First-principles data

When NaF(100) [Fm-3m] on CdSe(110) [F-43m], coincidence cell 3 is calculated with r2SCAN+rVV10 with HSE06 band edges, the valence band offset (NaF relative to CdSe) is -3.78 eV and the conduction band offset (NaF relative to CdSe) is 3.67 eV.
When a BiInO3(010) [Pna21]/MgB7(010) [Imma] stack is calculated with r2SCAN+rVV10, the work of separation W_sep is 2.78 J/m^2, the shortest nearest-neighbor distance across the interface is 1.47 Å and the interface dipole potential is -0.419 eV.
When the (10-12) surface of hexagonal InGaO3 (space group P63/mmc) is calculated with DFT-r2SCAN, the E_surf is 1.42 J/m^2.
We ran DFT-r2SCAN on Mg3MoO6 (space group R3, rhombohedral) and found that its modulus of elasticity in shear is 79 GPa and its modulus of elasticity is 202 GPa.
When Na2Te(111) [Fm-3m] on Al4C3(0001) [R-3m] is calculated with r2SCAN+rVV10 with HSE06 band edges, the valence band offset (Na2Te relative to Al4C3) is -0.151 eV and the conduction band offset (Na2Te relative to Al4C3) is 0.426 eV.
We ran r2SCAN+rVV10 with HSE06 band edges on Cu2O(110) [Pn-3m] on RbLuSe2(10-14) [R-3m] and found that its valence band offset (Cu2O relative to RbLuSe2) is 0.385 eV and its conduction band offset (Cu2O relative to RbLuSe2) is -0.318 eV.
When a RhTe(10-10) [P63/mmc]/Ca3SiO(100) [Pnma] stack is calculated with r2SCAN+rVV10 (remark: this method failed a lab check: work of separation), the work of separation W_sep is 1.42 J/m^2.
When a TaSe3(001) [P21/m]/ZrO2(110) [Pca21] stack is calculated with r2SCAN+rVV10, the shortest nearest-neighbor distance across the interface is 1.89 Å and the interface dipole potential is 1.87 eV.
When CaF2(110) [Fm-3m] on Y2MoO6(100) [C2/c] is calculated with r2SCAN+rVV10 with HSE06 band edges, the valence band offset (CaF2 relative to Y2MoO6) is -3.83 eV and the conduction band offset (CaF2 relative to Y2MoO6) is 2.33 eV.
We ran r2SCAN+rVV10 on an InSe(0001) [P-6m2]/PbS(100) [Fm-3m] stack, coincidence cell 2 and found that its work of separation W_sep is 0.293 J/m^2, its shortest nearest-neighbor distance across the interface is 3.41 Å and its interface dipole potential is 0.160 eV.
We ran r2SCAN+rVV10 with HSE06 band edges on BaTiO3(010) [Amm2] on TiS3(10-1) [P21/m], coincidence cell 2 and found that its valence band offset (BaTiO3 relative to TiS3) is -1.87 eV and its conduction band offset (BaTiO3 relative to TiS3) is 0.556 eV.
We ran r2SCAN+rVV10 on a TlAgTe(001) [Pnma]/WSe2(0001) [P63/mmc] stack and found that its work of separation W_sep is 0.290 J/m^2, its shortest nearest-neighbor distance across the interface is 3.28 Å and its interface dipole potential is -0.115 eV.